Simulation summary

Bi6As2SbS11 (space group P1), far pair; DFT (PBEsol) (remark: doubtful: the cells may differ in a second way, such as a distortion that only some of them made, so their differences needn't come from the stated change); pair interaction energy (negative = attractive): -1.441 eV
Sc8Se (space group P-62m), neutral Sc_{i} center, supercell of 27 atoms, under selenium-rich conditions; hybrid DFT (HSE06) (remark: doubtful: it includes the strain energy of another functional's geometry); energy of formation: 3.64 eV
BaTeO4 (barium tellurate) (space group P2_1/c), (001) facet, film 13.5 angstroms in thickness; hybrid DFT (HSE06); computed band gap: 4.29 eV
Ag2MnSbSe4 (space group Pmn2_1); r2SCAN+rVV10; density of states within about 0.4 eV of the Fermi energy: 0.227 states/eV per atom; spin polarisation near the Fermi level: 20.98 %; largest atomic spin magnetic moment: 4.248 Bohr magnetons
PtZn3 (space group Pmmn); MACE-MPA-0 (machine-learned potential); E_form: -0.40 eV/atom
hexagonal hafnium diboride, Ir_{Hf} center, 1 in every 8 substituted; hybrid DFT (HSE06); density of states within about 0.4 eV of the Fermi energy: 0.157 states/eV per atom
Cd3HgSe2Te2 (space group Amm2), P_{Te} center, 1 in every 8 substituted; DFT (r2SCAN); substitution energy E_sub: 1.57 eV
Sr2MgBi2 (space group Cmc2_1); HISS; computed band gap: 1.25 eV
LiCaCoH6, (110) film, ~9 Å thick, outermost H replaced by Cl; DFT (PBEsol); density of states within about 0.2 eV of the Fermi energy: 0.112 states/eV per atom
Ti6Co7Al16 (space group Fm-3m); DFT (r2SCAN); density of states within about 0.4 eV of the Fermi energy: 0.717 states/eV per atom
BaSrMgPd (space group R3m), neutral Pd_{Sr} center, 28-atom cell, chemical potentials of the pure elements; DFT (PBEsol); energy of formation: 0.69 eV
SiGe3S8 (space group I-42m); MACE-MPA-0+D3(BJ) (machine-learned potential); E_form: -0.45 eV/atom
Hf5Ru6Sn (space group Immm), (001) facet, film 6.8 angstroms in thickness; N12; work function φ: 4.20 eV
Au2Cu3In (space group P-62m), (10-10) facet, film 4.2 angstroms in thickness; DFT (r2SCAN); surface energy per unit area: 1.13 J m-2
Ge7Si9 (space group Cm), P_{Si} center (site 7 of 9), doped with 3.7% phosphorus; DFT (r2SCAN) (remark: doubtful: the k-mesh, or the interpolation on it, may be too coarse); lattice parameter a: 12.97 angstrom; lattice parameter b: 3.937 angstrom; lattice parameter c: 13.47 angstrom
MgSc2MoO6 (space group R3), neutral V_{Mo} center, supercell size: 40 atoms; HSE12; computed widest DOS gap near the Fermi level EF: 1.839 eV; computed occupied-unoccupied gap: 0.938 eV; total magnetic moment per cell: 2 Bohr magnetons; largest atomic spin magnetic moment: 0.549 Bohr magnetons